regular Si atom (as a self-trapping site) near the interface of amorphous SiO2 on amorphous InGaZnO4 (model 2), 5.5 Å into the amorphous SiO2 from interface 1, at a site bonded to 4 O, Fermi level at the VBM of amorphous InGaZnO4
functional: HISS
remark: one site in one model; not checked against measurements
formation energy from the neutral site as built, charge 0: 0.00 eV

regular Si atom (as a self-trapping site) near the interface of HfO2/SiO2 on Si(110), 2.4 Å into the amorphous SiO2 from interface 1, the upper (110) face of Si against SiO2, at a site bonded to 4 O, Fermi level at the VBM of Si
functional: hybrid DFT (HSE06)
remark: one site in one model; not checked against measurements
formation energy from the neutral site as built, charge 0: 0.00 eV